Simulation summary

1. clean tungsten (110) surface, reaction Mo(NMe2)4 → C8H23MoN4* + H* (by C-H scission; Mo(NMe2)4 = tetrakis(dimethylamido)molybdenum) at a full inhibitor layer of aniline (bound by aniline → C6H6N* + ½ H2; 2.7 per nm²), less one molecule per cell,, 1.48 nm² cell: optB88-vdW//r2SCAN+rVV10 (remark: not checked against measurements; an unconfirmed saddle; its electronic state is in doubt) activation energy Ea referenced to the adsorbed state 0.72 eV